First-principles data

Task: estimate the DFT (r2SCAN) result for a Ga atom (bonded to 4 O; to 5 O without the defect; 2.32 Å from the defect) at an O vacancy holding one H (charge +1; as H on metal; the missing O was bonded to 1 Ga and 3 Zn; nearest metals Zn at 2.0 Å, Zn at 2.2 Å, Ga at 2.3 Å, Zn at 2.7 Å and Zn at 3.3 Å) in amorphous In-Ga-Zn oxide (In:Ga:Zn = 2:1:2) (remark: such values missed their lab check; a learned potential made the glass).
Answer: quadrupole coupling C_Q of ⁷¹Ga 35.1 MHz and field-gradient asymmetry η 0.56

Q: What does RPBE//rev-vdW-DF2 give for the reaction Ru(cymene)(tmm)(g) + 14 HCHO(g) → Ru(s) + 7 C2H2(g) + 14 CO(g) + 17 H2(g) (cymene: p-cymene, tmm: trimethylenemethane) (remark: this method missed its lab check, putting depositions too far uphill)?
A: The electronic reaction energy is 20.26 eV, the reaction free energy with each gas at 1 bar (200 °C) is 1.56 eV, the reaction free energy with each gas at 1 bar (300 °C) is -1.57 eV and the reaction free energy with each gas at 1 bar (400 °C) is -4.75 eV.

Q: What does RPBE give for diffusion of the pair of substitutional Cu and a vacancy on Ru sites along the Σ9 (221)[1-10] symmetric tilt grain boundary in CsCl-type RuAl (remark: not checked against measurements)?
A: The segregation energy from the same defect in bulk RuAl (negative if bound) is -0.75 eV.

Task: estimate the transition-state theory on ωB97M-V//PBE0-D3(BJ) result for the gas-phase reaction Ir(iPr-amd)3 + H2O → Ir(OH)(iPr-amd)2 + HiPr-amd (iPr-amd: N,N'-diisopropylacetamidinato) (remark: not checked against measurements; the saddle lies below the separated products; the barrier from the reactants' complex may be much higher).
Answer: log10 of the rate per molecule in s⁻¹ under 100 Pa of the co-reactant (200 °C) -6.8, log10 of the rate per molecule in s⁻¹ under 100 Pa of the co-reactant (300 °C) -5.1 and log10 of the rate per molecule in s⁻¹ under 100 Pa of the co-reactant (400 °C) -3.9